Calculated properties

Crystal	Case	Method	Remark	Result
cubic diamond (carbon)	sulfur-vacancy complex (V_C–S_C), charge -1, spin 1/2, about D3d symmetry, nucleus: C with 4 C at 1.52 to 1.55 Å, 2.67 Å from the atom with the most spin, mean of 12 alike	DD-PBE0 on HSE06 geometries	-	A_iso(¹³C) -3.89 MHz; anisotropic ¹³C HFC A_aniso (A∥ = A_iso + 2A_aniso) 0.35 MHz; net unpaired spin inside the atomic Voronoi polyhedron 0.000 electrons
4H-carborundum	gallium–fluorine complex (Ga_Si–F_C), 4H polytype, charge +1, spin 1/2, on the hexagonal site of Si and the quasi-cubic site of C, about C1 symmetry, nucleus: C with 4 Si at 1.85 to 1.89 Å, 1.85 Å from the atom with the most spin	HSE06	this charge is never the stable one	A_iso(¹³C) 4.91 MHz; anisotropic ¹³C HFC A_aniso (A∥ = A_iso + 2A_aniso) 3.57 MHz; net unpaired spin inside the atomic Voronoi polyhedron 0.036 electrons; s contribution to the site's PAW-sphere spin magnetisation 0.001 electrons; PAW-sphere p spin population of the atom 0.011 electrons